Simulation summary

Ba2RuN3 [Cmce] by DFT (r2SCAN) -> spin wave stiffness parameter D_sw 407 meV Å², exchange stiffness A 1.0 pJ/m
BaScV2O8 [P-3m1] by DFT (r2SCAN) -> spin wave stiffness parameter D_sw 617 meV Å², exchange stiffness A 1.2 pJ/m